First-principles data

Task: estimate the r2SCAN+U result for Ni₂LuO₄ (space group Fd-3m).
Answer: Ni atomic magnetic moment μ(Ni) 1.49 μB and O atomic magnetic moment μ(O) -0.03 μB

Task: estimate the r2SCAN+U result for FeMn₂O₄ (space group C2/m).
Answer: Fe atomic magnetic moment μ(Fe) -3.71 μB

Task: estimate the DFT (r2SCAN) result for Zn₄CrV (space group F-43m).
Answer: V atomic magnetic moment μ(V) -2.49 μB and Cr atomic magnetic moment μ(Cr) 3.50 μB

Task: estimate the DFT (r2SCAN) result for Cu₂Pd₁₃ (space group P-1).
Answer: Cu atomic magnetic moment μ(Cu) 0.05 μB

Q: What does r2SCAN+U+rVV10 give for MnHgKBr₆ (space group P-31c)?
A: The Mn atomic magnetic moment μ(Mn) is 4.23 μB and the Br atomic magnetic moment μ(Br) is -0.06 μB.

Task: estimate the r2SCAN+U result for ZnCuSrF₆ (space group C2).
Answer: Cu atomic magnetic moment μ(Cu) 0.82 μB

Task: estimate the DFT (r2SCAN) result for Ga₂Ba₅ (space group Ibam).
Answer: Ga atomic magnetic moment μ(Ga) -0.13 μB

Task: estimate the DFT (r2SCAN) result for Hf2AuZn (space group P4/mmm).
Answer: Hf atomic magnetic moment μ(Hf) 0.36 μB and Au atomic magnetic moment μ(Au) 0.05 μB

Task: estimate the DFT (r2SCAN) result for Sn₂CuLa₃ (space group Pnma).
Answer: Cu atomic magnetic moment μ(Cu) 0.05 μB

Task: estimate the DFT (r2SCAN) result for TaNpSrO₆ (space group P-31c).
Answer: Np atomic magnetic moment μ(Np) 1.81 μB and O atomic magnetic moment μ(O) -0.03 μB

Q: What does r2SCAN+U+rVV10 give for RhFeKCl₆ (space group P312)?
A: The Fe atomic magnetic moment μ(Fe) is 3.61 μB and the Cl atomic magnetic moment μ(Cl) is 0.03 μB.

Q: What does DFT (r2SCAN) give for FeMn₂Si (space group I4/mmm)?
A: The Fe atomic magnetic moment μ(Fe) is 1.67 μB.

Q: What does DFT (r2SCAN) give for Zn₃Rh₄Mn (space group Pmmm)?
A: The Mn atomic magnetic moment μ(Mn) is 3.67 μB.

Q: What does r2SCAN+rVV10 give for PuCaRbCl₆ (space group P-31c)?
A: The Pu atomic magnetic moment μ(Pu) is 4.71 μB.

Q: What does r2SCAN+rVV10 give for UKSe₂Cl (space group P2₁/m)?
A: The U atomic magnetic moment μ(U) is 1.93 μB.

Task: estimate the DFT (r2SCAN) result for Co₅Fe₂SiB₂ (space group P4/mbm).
Answer: Fe atomic magnetic moment μ(Fe) 3.21 μB and B atomic magnetic moment μ(B) -0.08 μB

Q: What does DFT (r2SCAN) give for Co₂Gd₂Br (space group P-6m2)?
A: The Gd atomic magnetic moment μ(Gd) is 7.30 μB.

Task: estimate the DFT (r2SCAN) result for MnCo₄Se₈ (space group F-43m).
Answer: Mn atomic magnetic moment μ(Mn) 3.73 μB

Task: estimate the r2SCAN+U result for Cr2PaSbO8 (space group I-4m2).
Answer: Pa atomic magnetic moment μ(Pa) 0.10 μB

Task: estimate the r2SCAN+U result for CoK₂P₄O₁₂ (space group Cc).
Answer: Co atomic magnetic moment μ(Co) 2.64 μB

Task: estimate the r2SCAN+U result for Rb2UBr4Cl2 (space group C2/m).
Answer: U atomic magnetic moment μ(U) 1.88 μB

Task: estimate the DFT (r2SCAN) result for Mn₃Zr₂ (space group Fdd2).
Answer: Zr atomic magnetic moment μ(Zr) -0.64 μB

Task: estimate the DFT (r2SCAN) result for AlCuBa₂F₉ (space group P2₁).
Answer: Cu atomic magnetic moment μ(Cu) 0.77 μB

Q: What does DFT (r2SCAN) give for AlNb₆Sb (space group Pm-3)?
A: The Nb atomic magnetic moment μ(Nb) is 0.11 μB.